According to dielectric-dependent PBE0, the Ba0.6Si0.4O1.4–4H-SiC interface (remark: a learned potential made the glass) has a calculated gate dielectric bandgap of 6.28 eV.
According to dielectric-dependent PBE0, amorphous MgZrO3 on 4H-SiC (remark: a learned potential made the glass) has a calculated gate dielectric bandgap of 5.96 eV.
At the dielectric-dependent PBE0 level, the La0.8P0.2O1.7–GaN interface (remark: a learned potential made the glass) shows a calculated gate dielectric bandgap of 5.87 eV.
At the dielectric-dependent PBE0 level, the SiO2–GaN interface (remark: a learned potential made the glass) shows a calculated gate dielectric bandgap of 9.83 eV.
According to dielectric-dependent PBE0, the Hf0.6Nd0.4O1.1N0.47–4H-SiC interface (remark: a learned potential made the glass; 4f levels left out) has a calculated gate dielectric bandgap of 4.03 eV.
At the dielectric-dependent PBE0 level, the Al2Si2O7–GaN interface (remark: a learned potential made the glass) shows a calculated gate dielectric bandgap of 8.55 eV.
At the dielectric-dependent PBE0 level, amorphous Al0.9In0.1O0.91N0.39 on 4H-SiC (remark: a learned potential made the glass) shows a calculated gate dielectric bandgap of 4.50 eV.
According to dielectric-dependent PBE0, the AlTaO4–GaN interface (remark: a learned potential made the glass) has a calculated gate dielectric bandgap of 6.36 eV.
At the dielectric-dependent PBE0 level, amorphous Hf0.9Al0.1O1.95 on GaN (remark: a learned potential made the glass) shows a calculated gate dielectric bandgap of 6.07 eV.
According to dielectric-dependent PBE0, the TaTbO4–4H-SiC interface (remark: a learned potential made the glass; 4f levels left out) has a calculated gate dielectric bandgap of 5.91 eV.
At the dielectric-dependent PBE0 level, the Al0.6Y0.4O0.91N0.39–4H-SiC interface (remark: a learned potential made the glass) shows a calculated gate dielectric bandgap of 4.67 eV.
At the dielectric-dependent PBE0 level, amorphous Si2Y2O7 on GaN (remark: a learned potential made the glass) shows a calculated gate dielectric bandgap of 7.29 eV.
According to dielectric-dependent PBE0, the Hf0.5Mg0.5O1.09N0.27–4H-SiC interface (remark: a learned potential made the glass) has a calculated gate dielectric bandgap of 4.79 eV.
According to dielectric-dependent PBE0, the AlGaO3–GaN interface (remark: a learned potential made the glass) has a calculated gate dielectric bandgap of 5.83 eV.
At the dielectric-dependent PBE0 level, the Sc0.8Al0.2O0.91N0.39–4H-SiC interface (remark: a learned potential made the glass) shows a calculated gate dielectric bandgap of 4.34 eV.
At the dielectric-dependent PBE0 level, the Mg2Y2O5–GaN interface (remark: a learned potential made the glass) shows a calculated gate dielectric bandgap of 5.67 eV.